DFT results

Q: What does r2SCAN+rVV10 give for a surface Mo atom (bonded to O and 10 Mo, and to F of the adsorbate; 1.1 Å below the adsorbate-free surface's top heavy atom; one of 2 alike) beside adsorbed atomic F on Mo(110), with half a layer of O in threefold hollows (2×1) (coverage 0.89 per nm²)?
A: The Mo–O bond length is 2.05 angstrom, the d_min(Mo–Mo) is 2.60 angstrom, the upper end of the Mo–Mo bond-length range is 3.24 angstrom and the bond length between surface Mo and adsorbate F is 2.31 angstrom.